According to PBEsol, Ti₃Fe (Immm) has a formation energy of -0.21 eV per atom.